Simulation summary

We ran DFT-r2SCAN on TiO₂(B) (C2/m) and found that its crystal density is 3.72 g/cm³ and its cohesive energy Ec is 6.78 eV per atom. As measured, it has a density of 3.73 g/cm³ (TiO2(B), monoclinic). As measured, TiO2 (phase not stated) has a cohesive energy of 6.45 eV per atom (heats of formation). We ran DFT-r2SCAN on Na₄Mg(C₂)(CN₂)₂ (I4mm) and found that its total magnetic moment per atom is 0.00 Bohr magnetons per atom. When PoSeS (Cm) is calculated with r2SCAN+D4, the total magnetic moment per atom is 0.00 Bohr magnetons per atom. When Zr₂Ni₃Be₁₄ (R3̄m) is calculated with DFT-r2SCAN, the total magnetic moment per atom is 0.00 Bohr magnetons per atom.